| Formula | Space group | Case | Theory | Calculated smallest direct gap [eV] |
|---|---|---|---|---|
| Br8MgPb2Zn | C2/m | -1.5% [010] uniaxial strain | B1WC | 3.944 |